crystal	case	theory	remark	FS energy vs. lone neutral passivated center and H₂O(g) [eV]
Ga dangling bond (back-bonds to two As and one O) near Al₂O₃ on In₀.₅Ga₀.₅As(001) with a cation-terminated surface	0.5 Å into the In0.5Ga0.5As from interface 2, the lower cation-terminated (001) face of In0.5Ga0.5As against Al2O3, total charge 0, reaction: Ga-F + H2O → Ga-OH + HF	r2SCAN meta-GGA	one path at one site in one model; an end point may not be fully relaxed; the path dips below its end; not checked against measurements	0.02